{"compound": "pair of neutral Se and Pd atoms in vacuum", "system": "lowest electronic state found, relative to the separate atoms", "method": "scalar-relativistic MP2", "remark": "not checked against measurements", "interatomic potential at 0.45 Å [eV]": 3239.1, "interatomic potential at 0.5 Å [eV]": 2300.2, "interatomic potential at 0.6 Å [eV]": 1246.4, "interatomic potential at 0.7 Å [eV]": 735.2, "interatomic potential at 0.8 Å [eV]": 453.1, "interatomic potential at 0.9 Å [eV]": 282.6}
{"compound": "amorphous In-Ga-Zn oxide (In:Ga:Zn = 1:3:6)", "system": "In atom (bonded to 5 O at 2.05 to 2.35 Å), defect-free, quenched sample 1", "method": "HSE06 on r2SCAN geometries", "remark": "such values missed their lab check, which had only other elements; a learned potential made the glass", "nuclear quadrupole interaction constant C_Q(¹¹⁵In) [MHz]": 254}
{"compound": "Al₃Sc", "space_group": "Pm3̄m, No. 221", "system": "freestanding 1.18 nm thick membrane with (111) surface orientation, made, 5 atomic layers, with 3.5 N atoms/nm² adsorbed in an ordered layer on the top face, 300 K, current along [10-1], by projection on atomic spheres", "method": "r²SCAN", "ballistic conductance fraction on the N adatoms [%]": 3.2, "fraction of the ballistic conductance carried by layer 1 from the top (Al/Sc) [%]": 14.4, "fraction of the ballistic conductance carried by layer 2 from the top (Al/Sc) [%]": 18.4, "fraction of the ballistic conductance carried by layer 3 from the top (Al/Sc) [%]": 17.4, "fraction of the ballistic conductance carried by layer 4 from the top (Al/Sc) [%]": 21.4, "fraction of the ballistic conductance carried by layer 5 from the top (Al/Sc) [%]": 25.1}
{"compound": "clean Ru(0001)", "system": "reaction RuO4 → RuO4* (between the inhibitors) at a full inhibitor layer of CF3COOH (bound by CF3COOH → C2O2F3* + ½ H2; 6.3 per nm²), less one molecule per cell,, 1.57 nm² cell, gas at 10 Pa", "method": "transition-state theory on optB88-vdW//r2SCAN+rVV10", "remark": "not checked against measurements; from a constrained structure, not a true saddle; the inhibitors move aside, over an unknown barrier; the top may be a constrained point on the way into the layer; with estimated vibrations", "log10(k/s⁻¹) from the adsorbed state at 250 °C": 2.8}
{"compound": "monoclinic HfO₂", "space_group": "P2₁/c, No. 14", "system": "Nb_Hf-V_O complex, on the O site with 3 Hf neighbours at a mean 2.08 Å, net spin 1 μB at charge +2 and 0 μB at charge +1", "method": "HISS", "remark": "this method missed its lab check", "trap level Et − Ev (2+/+) [eV]": 4.21, "trap depth Ec − Et (2+/+) [eV]": 2.36}
{"compound": "Ag", "space_group": "Fm-3m", "system": "free-standing 3.08 nm thick (100) film, 15 atomic layers, 300 K, current along [001]", "method": "PBEsol on rescaled r2SCAN geometries", "remark": "not checked against measurements", "ballistic conductance per unit width at E − EF = -0.2 eV [G₀/nm]": 32.4, "ballistic conductance per unit width at E − EF = -0.1 eV [G₀/nm]": 32.8, "ballistic conductance per unit width at E − EF = +0.1 eV [G₀/nm]": 33.6, "ballistic conductance per unit width at E − EF = +0.2 eV [G₀/nm]": 33.9}
{"compound": "I substituting for one Mo atom at a depth of 4.1 Å in Si-terminated Mo₃Si(110)", "method": "rev-vdW-DF2", "Δz of I from the topmost clean-surface atoms (positive outward) [Å]": -4.06, "off-centre displacement of the iodine atom [Å]": 0.38, "shortest I–Mo distance [Å]": 2.53, "shortest I–Si distance [Å]": 2.72, "I Bader charge [e]": -0.38, "largest atomic displacement in the host lattice [Å]": 0.36}
{"compound": "pair of neutral W and Os atoms in vacuum", "system": "lowest electronic state found", "method": "scalar-relativistic r2SCAN", "highest occupied molecular orbital energy at a separation of 1 Å [eV]": -4.51, "highest occupied molecular orbital energy at a separation of 1.1 Å [eV]": -4.34, "highest occupied molecular orbital energy at a separation of 1.2 Å [eV]": -4.22, "highest occupied molecular orbital energy at a separation of 1.3 Å [eV]": -3.13, "highest occupied molecular orbital energy at a separation of 1.4 Å [eV]": -3.35, "highest occupied molecular orbital energy at a separation of 1.5 Å [eV]": -3.54}